DFT results

DFT (PBEsol) gives ZrNbTi2Si4 [Pmm2, orthorhombic] a density of states within about 0.2 eV of the Fermi energy of 0.553 states/eV per atom.
DFT (PBE) predicts that Bi2RuTiO6 [Pmm2, orthorhombic] has a density of states within about 0.2 eV of the Fermi energy of 0.350 states/eV per atom.